thallium cadmium chloride(102) surface (Pnma, no. 62) | r2SCAN+rVV10 (remark: perhaps lowered by a distortion) | γ_surf: 0.31 J/m2
MgSb2Te4 (R-3m, no. 166) | DFT-r2SCAN | modulus of rigidity (G): 15 GPa | modulus of elasticity in tension: 36 GPa
Sc3Ag4Al4 (Immm) | DFT-r2SCAN | modulus of rigidity (G): 36 GPa | modulus of elasticity in tension: 97 GPa
C4O2N10 (P21/c) | r2SCAN+rVV10 | ρ_calc: 1.83 g/cm³ | E_hull (compound itself excluded from the hull): 588 meV/atom | atomisation energy per atom: 4.98 eV atom⁻¹